When H2 adsorbed on TiN(111) covered by a full O layer sitting where the next N layer would be, one-third H-terminated, with the O-MoF₅* formed by O-H* + MoF₆ → O-MoF₅* + HF (0.93 nm² periodic slab model) is calculated with optB88-vdW//r²SCAN+rVV10 (remark: not checked against measurements), the adsorption energy for molecular (undissociated) adsorption, negative if favourable is -0.13 eV.
When Hf(NO3)4 adsorbed on a full inhibitor layer of acetic acid (bound by AcOH + OH* → C2H3O2* + H2O; 6.7 per nm²) on amorphous HfO₂ with 6.7 OH/nm² (1.19 nm² periodic slab model) is calculated with r²SCAN+rVV10 (remark: not checked against measurements; one patch of a glass that a learned potential made), the adsorption energy for molecular (undissociated) adsorption, negative if favourable is -1.76 eV.